Simulation summary

When the Langmuir–Hinshelwood step SiH₄* + F* → SiH₃* + HF* on the (110) surface of Mo precovered with 7.1 F per nm² (supercell area of 1.12 nm²) is calculated with harmonic transition-state theory on r2SCAN+rVV10//rev-vdW-DF2 (remark: the same calculation in rev-vdW-DF2 missed its lab check on clean surfaces' barriers; the layer rearranges into a higher form than its reference, and a lower one may exist; an adsorbed state may be short-lived; only an estimate, as no saddle converged), the log10 of the site-normalized backward rate constant in s⁻¹ at unit coverages, 300 °C is 10.1. We ran harmonic transition-state theory on r2SCAN+rVV10//rev-vdW-DF2 on the reaction of adsorbed Al(CH₃CH(CH₂)CH₃)3 with adsorbed IrCl(CO)₃ to give adsorbed Al(CH₃CH(CH₂)CH₃)3Cl and Ir(CO)₃ on the Al/Ir-terminated (110) surface of IrAl (remark: the same calculation in rev-vdW-DF2 missed its lab check on barriers; a bond is so stretched that an adsorbate may be little more than its pieces; only an estimate, as no saddle converged) and found that its log10 of the site-normalized backward rate constant in s⁻¹ at unit coverages, 300 °C is 7.2. We ran harmonic transition-state theory on rev-vdW-DF2 on the reaction Mo(N(CH3)2)4* → Mo(N(CH3)2)3* + N(CH3)2* on Si-terminated tetragonal MoSi2(112) precovered with 15.7 Si per nm² (supercell area of 1.65 nm²) (remark: this method missed its lab check on clean surfaces' barriers; the surface itself rearranges; an adsorbed state may be short-lived; the layer rearranges into a lower form than its reference; the barrier may be too high, as the path starts above the reactants' lowest state; the search may have missed a lower arrangement of the layer; the layer is metastable) and found that its log10 of the site-normalized backward rate constant in s⁻¹ at unit coverages, 300 °C is -6.5. When *AlI₂ → *AlI + *I on Al₃Ta(110) (Al-terminated) is calculated with harmonic transition-state theory on r2SCAN+rVV10//rev-vdW-DF2 (remark: the same calculation in rev-vdW-DF2 missed its lab check on barriers; the surface itself rearranges), the log10 of the site-normalized backward rate constant in s⁻¹ at unit coverages, 300 °C is 13.1. When the NH₃ + O → NH₂ + OH reaction with all species adsorbed on N/Ti-terminated TiN(100) is calculated with harmonic transition-state theory on r2SCAN+rVV10//rev-vdW-DF2 (remark: the same calculation in rev-vdW-DF2 missed its lab check on barriers; no saddle was found on the path), the log10 of the site-normalized backward rate constant in s⁻¹ at unit coverages, 300 °C is 13.1. When CCN* dissociation into CN* and C* on the Al/Sc-terminated Al₃Sc(111) surface is calculated with harmonic transition-state theory on rev-vdW-DF2 (remark: this method missed its lab check on barriers; an adsorbed atom has sunk below the surface; the surface itself rearranges), the log10 of the site-normalized backward rate constant in s⁻¹ at unit coverages, 300 °C is -1.0. When the elementary step acac* + N₂H₄* -> Hacac* + NH₂NH* on the Ru(0001) surface (Hacac: acetylacetone (enol), acac: acetylacetonate) is calculated with harmonic transition-state theory on RPBE//rev-vdW-DF2 (remark: close to its periodic image, so may depend on the cell's size), the log10 of the site-normalized backward rate constant in s⁻¹ at unit coverages, 300 °C is 10.1. We ran harmonic transition-state theory on optB88-vdW//rev-vdW-DF2 on bond cleavage in CCCHCC* yielding CHCC* and C2* on the Sc/Si-terminated (010) facet of ScSi (axes chosen so that c < a < b) (remark: the same calculation in rev-vdW-DF2 missed its lab check on barriers; the program warned about an electronic state) and found that its log10 of the site-normalized backward rate constant in s⁻¹ at unit coverages, 300 °C is 0.3. When C₂H₂* → CHC* + H* on the Al-terminated θ-CuAl₂(001) surface is calculated with harmonic transition-state theory on RPBE//rev-vdW-DF2 (remark: the surface itself rearranges), the log10 of the site-normalized backward rate constant in s⁻¹ at unit coverages, 300 °C is 7.3. We ran harmonic transition-state theory on optB88-vdW//rev-vdW-DF2 on the reaction CoCp2* + H* → Co(Cp)* + CpH* on Al/Co-terminated CoAl(110) (remark: the same calculation in rev-vdW-DF2 missed its lab check on barriers; the path may rise further; a lower path, on which other bonds change too, may exist; only an estimate, as no saddle converged) and found that its log10 of the site-normalized backward rate constant in s⁻¹ at unit coverages, 300 °C is -10.7. We ran harmonic transition-state theory on rev-vdW-DF2 on CCHCHCHC* → CHCHCHC* + C* on the Si/Ti-terminated C54-TiSi₂(131) surface (a < b < c) (remark: this method missed its lab check on barriers; the surface itself rearranges) and found that its log10 of the site-normalized backward rate constant in s⁻¹ at unit coverages, 300 °C is 0.4. When Mo(NH₂)Cl₂* dissociation to Mo(NH₂)Cl* and Cl* on the Mo/N termination of β-Mo₂N(001) is calculated with harmonic transition-state theory on rev-vdW-DF2 (remark: this method missed its lab check on barriers; the program warned about an electronic state), the log10 of the site-normalized backward rate constant in s⁻¹ at unit coverages, 300 °C is 10.1.